First-principles data

compound; symmetry; system; lab value; method; result
SrPtBr6; R-3; -; -; PET-OMat-S (machine-learned potential); mean atomic volume 32 Å^3/atom
plumbic oxide (PbO2); Pnma; -; PbO2 (β, P42/mnm): optical gap 1.7 eV; DFT (LDA); calculated energy gap 0.0 eV
BiFeO3; P4mm; +3% uniaxial strain along [100]; BiFeO3 (perovskite): saturation moment per atom 0.01 μB (in a saturating field, 5 K, weak ferromagnetism of canted antiferromagnet, epitaxial film, SQUID magnetometry); SCAN; magnetic moment 0.0 μ_B/atom
HfAg5; P4/mmm; -; -; DFT-r2SCAN; "R at 589 nm 76.55 %; real refractive index (589 nm) 1.215; optical extinction coefficient at a wavelength of 193 nm 1.568"
ZrRuCoGe; F-43m; -; -; DFT (LDA); "near-Fermi-level density of states (DOS, window half-width ≈ 0.2 eV) 0.712 states/eV per atom; mean Fermi speed 2.450 10⁵ m/s; spin polarization near the Fermi level 23.55 %; maximum site-projected spin moment 0.594 μ_B"
HfZrSe10; Amm2; -; -; PET-OMat-S+D3(BJ) (machine-learned potential); mean atomic volume 25 Å^3/atom
AgSi2Bi2As; Cc; -; -; PET-OMat-S (machine-learned potential); formation energy from the elements 0.3 eV atom⁻¹
Ca2ZnNSb; P21/m; biaxial ε_∥ = -0.5%, (100) plane; -; DFT-HSE06; calculated energy gap 0.8 eV
nickel(II) metaborate (NiB2O4); C2/c; parallel spin alignment; -; PBEsol+U; maximum site-projected spin moment 1.758 μ_B
CdAt2; P63mc; -; -; RS-DDH; calculated E_g^dir 2.241 eV
Lu3FeO6; Cmc21; at the lattice parameters of La3FeO6; -; DFT-HSE06; magnetic moment 0.5 μ_B/atom
CaScSb2; I4/mmm; -; -; DFT-PBEsol; "density 5.048 g/cm3; mean nearest-neighbour distance 3.043 angstrom; lattice parameter along the a axis 4.446 angstrom; cell length c 21.87 angstrom; average nearest-neighbor distance at the 8-coordinate Sc site 3.015 angstrom"
ordered Sr0.5Ca0.5O; P-3m1; -; -; MACE-MPA-0 (machine-learned potential); lowest optical-branch frequency at the BZ center (negative for an imaginary mode) 70.96 cm-1
Mg2HfZrRh2Ga2; P-4m2; -; -; DFT-r2SCAN; mean atomic volume 17 Å^3/atom
WTa2Al8; C2/m; under uniaxial strain of -3% in the [001] direction, other dimensions fixed; -; DFT-r2SCAN; "near-Fermi-level density of states (DOS, window half-width ≈ 0.4 eV) 0.334 states/eV per atom; strain energy 11.54 meV/atom; uniaxial stress (tension positive) -8.244 GPa"
Nb4GaC2P; P-6m2; at 3 GPa; -; DFT (LDA); near-Fermi-level density of states (DOS, window half-width ≈ 0.2 eV) 0.373 states/eV per atom